First-principles data

r2SCAN+rVV10 predicts that Hf substituting for Sn in 4H-SnS2 [P63mc] (25% Hf) has an a-axis lattice constant of 3.653 Å, an average distance from the dopant site to its 6 nearest neighbors of 2.547 Å and a relative change in volume per atom of -0.461 %.

PBEsol+U predicts that CrBO₄ (100) [I4̄, no. 82] (4.6 Å film) has a max. atomic spin moment ms of 1.291 μB.

LDA gives Nb₃WRh₄Ni₈ [I4/mmm, no. 139] (remark: doubtful: it includes the strain energy of another functional's geometry) a mixing energy relative to WRhNi₂ and NbRhNi₂ in the P4/mmm structure of 3.215 meV atom⁻¹.

HSE06 predicts that Mg₃Ni₂In₂ (101̄1) [R3̄m, no. 166] (11.5 Å film) has a N(E) within ~0.2 eV of EF of 0.349 states/eV per atom.

rSCAN gives In substituting for Si (site 3 of 3) in Mg9Si5 [P63/m] (1 in 10) (remark: doubtful: it includes the strain energy of another functional's geometry) a ΔE_sub of 0.50 eV.

HSE06 predicts that a neutral vacancy on the platinum sublattice (V_Pt) in SrPtO₃ [Cmcm, no. 63] (30-atom cell) has a computed largest gap near EF of 0.512 eV, a computed E_LUMO − E_HOMO of 0.000 eV, a net magnetic moment of the simulation cell (spin only) of 4 μB and a max. atomic spin moment ms of 0.416 μB.

r2SCAN+rVV10 predicts that a zinc atom occupying an iridium lattice site (Zn_Ir) in IrNi₆Cu [P4/mmm, no. 123] (1 in 4) has a N(E) within ~0.4 eV of EF of 0.978 states/eV per atom, a spin polarization near the Fermi level of -52.10 %, a net magnetic moment of the simulation cell (spin only) of 18.35 μB and a max. atomic spin moment ms of 1.008 μB.

r²SCAN gives a vanadium atom occupying a niobium lattice site in HfTaNb [P3m1, no. 156] (1 in 9) a ΔE_sub of 0.33 eV.